{"compound": "Ga2AsBi", "space_group": "P-4m2", "system": "-2.25% biaxial strain in the (110) plane", "method": "SevenNet-0 (machine-learned potential)", "volume [Å³ per atom]": 27.8}
{"compound": "Mg2CdZn3Se6", "space_group": "#156", "method": "WC", "volume [Å³ per atom]": 25.1}